Calculated properties

We ran PW91 on a neutral Ta vacancy in Ta2NbRu3 [P4/mmm] (24-atom cell, from the pure elements) (remark: doubtful: it includes the strain energy of another functional's geometry) and found that its defect formation energy is 1.29 eV.
When Y2Sc3N5 (010) [Immm] (4.7 Å thick) is calculated with GGA-PBE, the electron affinity is 2.52 eV.
When the neutral aluminum vacancy (V(Al)) (site 1 of 2) in GaAl2BAs4 [Cm] (calculated in a cell of 32 atoms) is calculated with r²SCAN, the mean outward shift of the defect site's first shell of neighbours is -0.114 Å and the largest shift of a host atom is 0.528 Å.
We ran r²SCAN on hexagonal Na3Bi (0001) [P63/mmc] (9.6 Å thick) and found that its surface energy is 0.28 J/m².
We ran rSCAN on InGa5P6 [P1] and found that its calculated widest gap near the Fermi level is 1.435 eV and its calculated gap between filled and empty levels is 1.435 eV.
We ran GGA-PBEsol on Al5As4Sb (100) [I-4m2] (6.1 Å thick) and found that its work function is 4.79 eV.
When BiGaO3 [R3c] is calculated with GGA-PBE, the energy of formation is -1.43 eV per atom.
We ran GGA-PBEsol on Au3CuSn4 [C2/m] and found that its shortest distance between two atoms is 2.599 Å.